First-principles data

formula; space group; case; theory; remark; result
monoclinic ZrO2; P21/c; Mo on Zr's site, net spin 1 μB at charge +1 and 2 μB at charge 0; HSE06 hybrid DFT; -; "(+/0) donor level above the valence band 2.68 eV; (+/0) donor level below the conduction band 2.61 eV"
ZnSe (zinc monoselenide); -; F_{Se} center; r2SCAN with HSE06 band edges; "the host's gap may be too narrow; this method missed its lab check"; "(+/-) transition level above the valence band 1.98 eV; (+/-) transition level below the conduction band 0.44 eV"
bixbyite diindium trioxide; -; Ag_{In} center, 24d Wyckoff site with 6 oxygen neighbors, average site–O distance 2.19 Å; HSE06 hybrid DFT; "less sure for a partly filled d or f shell; the host's gap may be too narrow"; "(+/0) donor level above the valence band 0.73 eV; (+/0) donor level below the conduction band 1.87 eV; (0/-) acceptor level above the valence band 1.92 eV; (0/-) acceptor level below the conduction band 0.69 eV"
α-aluminum(III) oxide; -; F_{i} center; r2SCAN with HSE06 band edges; "a lower state may be missing; an unsure finite-size correction; the carriers may be the host's own; a charge may not be stable; the host's gap may be too narrow; the carriers probably lie mostly on the host's atoms"; "(3+/2+) triple donor level above the valence band 0.56 eV; (3+/2+) triple donor level below the conduction band 7.55 eV"
B substituting for In in free-standing monolayer InSe; -; -; HSE06 hybrid DFT; "a charge is only barely stable; such values missed their lab check"; "(+/0) donor level above the valence band 0.01 eV; (+/0) donor level below the conduction band 2.26 eV; charge-state transition energy E(+1/0) on the absolute vacuum scale -6.43 eV"
B4C; Cm; interstitial Zn; r2SCAN with HSE06 band edges; "a lower state may be missing; the host's gap may be too narrow"; "(2+/0) transition level above the valence band 2.32 eV; (2+/0) transition level below the conduction band 1.47 eV; (0/2-) transition level above the valence band 3.18 eV; (0/2-) transition level below the conduction band 0.62 eV"
alpha-tellurium(IV) oxide; P4_12_12; W_{Te} center; r2SCAN with HSE06 band edges; "spin-orbit coupling matters here, and is left out; less sure for a partly filled d or f shell; the host's gap may be too narrow"; "(2+/0) transition level above the valence band 2.04 eV; (2+/0) transition level below the conduction band 2.13 eV"
substrate-free 1L 2H-WS2 with one C adatom; -; -; dielectric-dependent range-separated hybrid r2SCAN; "the same atoms are lower as another defect; such values missed their lab check"; "(2+/+) double donor level above the valence band -0.13 eV; (2+/+) double donor level below the conduction band 3.05 eV; charge-state transition energy E(+2/+1) on the absolute vacuum scale -6.56 eV; (+/0) donor level above the valence band 1.35 eV; (+/0) donor level below the conduction band 1.58 eV; charge-state transition energy E(+1/0) on the absolute vacuum scale -5.08 eV"
interstitially incorporated Mo in amorphous Zr2Al2O7; -; most stable site in each amorphous cell, cell-averaged; r2SCAN+rVV10 on r2SCAN geometries; "not checked against measurements; a learned potential made the glass"; "(6+/5+) transition level above the valence band 0.41 eV; (5+/4+) transition level above the valence band 0.98 eV; (4+/3+) transition level above the valence band 1.76 eV; (3+/2+) triple donor level above the valence band 2.79 eV; (2+/+) double donor level above the valence band 3.12 eV; (+/0) donor level above the valence band 3.33 eV"
Mg on Mo's site in free-standing monolayer 2H-MoTe2; -; -; HSE06 hybrid DFT; such values missed their lab check; "(+/0) donor level above the valence band -0.04 eV; (+/0) donor level below the conduction band 1.61 eV; charge-state transition energy E(+1/0) on the absolute vacuum scale -5.26 eV; (0/-) acceptor level above the valence band 0.64 eV; (0/-) acceptor level below the conduction band 0.93 eV; charge-state transition energy E(0/-1) on the absolute vacuum scale -4.58 eV"
monoclinic As2Se3; P21/c; Mo on As's site, on the 4e site with 3 Se neighbours at a mean 2.43 Å; DD-RSH-CAM; "a lower state may be missing; less sure for a partly filled d or f shell; a charge may not be stable"; "(2+/+) double donor level above the valence band 0.05 eV; (2+/+) double donor level below the conduction band 2.14 eV"
ordered Ge0.25Si0.75; P-4m2; Li_{Ge} center, chemically ordered alloy; HSE06 hybrid DFT; this method missed its lab check; "(+/0) donor level above the valence band 0.17 eV; (+/0) donor level below the conduction band 0.75 eV"